First-principles data

Within r²SCAN+rVV10, trigonal TaVC(0001) [P3m1, trigonal] is found to have a surface energy of 3.18 J/m2.
Within r²SCAN+rVV10, rhombohedral CuTl₂P(0001) [R3m, rhombohedral] is found to have a surface energy of 0.18 J/m2.